Computed values

Q: What does anisotropic Eliashberg theory in r2SCAN give for Ag4Zn3Al2 [P-1]?
A: The Tc within anisotropic Migdal-Eliashberg theory at the r2SCAN level is 0.0 K.

Q: What does anisotropic Eliashberg theory in r2SCAN give for Pd2AsSe [P21/c]?
A: The Tc within anisotropic Migdal-Eliashberg theory at the r2SCAN level is 3.4 K.